First-principles data

the reaction Ni(tmeda)Cl2* → Ni(tmeda)Cl* + Cl* on Ni/Si-terminated NiSi(111) precovered with 2.6 Si per nm², 1.54 nm² cell, tmeda: tetramethylethylenediamine
functional: RPBE//rev-vdW-DF2
remark: the surface itself rearranges; may be bound too weakly, as this method favours another spin; further bonds break past the saddle; it binds differently on the clean surface
ΔΔE_TS (covered − clean, each vs. gas phase): 0.61 eV

reaction Rh(C2H4)2(Cp)* + H* → Rh(C2H4)2* + CpH* on Rh(111) precovered with 12.7 H per nm², 1.57 nm² surface supercell
functional: rev-vdW-DF2
remark: this method missed its lab check on clean surfaces' barriers; the barrier may be too high, as the path starts above the reactants' lowest state; only an estimate, as no saddle converged; the clean surface's cell may differ in width; the clean surface's value is doubtful
ΔΔE_TS (covered − clean, each vs. gas phase): 1.58 eV

the reaction Ru(cymene)(tmm)* + O* → Ru(CH2C(CH)CH2)(cymene)* + OH* on Ru(0001) precovered with 5.0 O per nm², 1.59 nm² cell, cymene: p-cymene, tmm: trimethylenemethane
functional: r2SCAN+rVV10//rev-vdW-DF2
remark: the same calculation in rev-vdW-DF2 missed its lab check on clean surfaces' barriers; the clean surface's cell may differ in width
ΔΔE_TS (covered − clean, each vs. gas phase): 0.50 eV

surface reaction Ir(CH<sub>2</sub>CHCH<sub>2</sub>)(CO)<sub>3</sub>_ads → Ir(CH<sub>2</sub>CHCH<sub>2</sub>)(CO)<sub>2</sub>_ads + CO_ads on Ir(111) with an O precoverage of 7.4 × 10¹⁴ atoms/cm², 1.61 nm² surface supercell
functional: optB88-vdW//rev-vdW-DF2
remark: the same calculation in rev-vdW-DF2 missed its lab check on clean surfaces' barriers; the clean surface's value is doubtful
ΔΔE_TS (covered − clean, each vs. gas phase): 1.33 eV